Computed values

compound & space group & case & method & result & measured \\
\hline
V3Au & Cmmm & - & LDA & density of states within about 0.2 eV of the Fermi energy 1.135 states/eV per atom; ⟨v$_F$⟩ 2.572 10⁵ m/s & - \\
manganese aluminum (MnAl) & Pm$\bar{3}$m & +1% (111) biaxial strain & SCAN+rVV10 & density of states within about 0.2 eV of the Fermi energy 0.517 states/eV per atom; ⟨v$_F$⟩ 5.239 10⁵ m/s; spin polarization near the Fermi level -46.19 %; maximum atom-resolved spin moment 3.368 μB; E$_{strained}$ − E$_{unstrained}$ 3.239 meV atom⁻¹; ⟨σ$_∥$⟩ (tension positive) 3.630 GPa & unstrained MnAl (τ, P4/mmm): ordered moment 1.94 μB (for Mn) \\
WReS3Se & P3m1 & - & r2SCAN & density of states within about 0.2 eV of the Fermi energy 0.468 states/eV per atom & - \\
Sc$_2$InO & R$\bar{3}$m & - & r2SCAN & density of states within about 0.2 eV of the Fermi energy 0.295 states/eV per atom; ⟨v$_F$⟩ 5.432 10⁵ m/s; orientationally averaged unscreened plasma frequency 3.966 eV; ħω_p,ab 4.636 eV; Drude plasma energy ħω_p along the c axis 2.048 eV; ρ$_{0λ}$ averaged over transport directions 19.61 10⁻¹⁶ Ω m² & - \\